Simulation summary

Task: estimate the r2SCAN result for Mn impurity at the Σ9 (221)[1-10] symmetric tilt grain boundary in face-centered cubic Cu (most stable site, one solute atom per 0.77 nm²).
Answer: smallest Mn-Cu spacing around the Mn solute 2.40 Å, net atomic charge of the Mn solute (Bader) 0.77 e, Hirshfeld magnetic moment of the manganese solute 4.02 μB and site volume of the Mn solute from Voronoi tessellation 13.3 Å3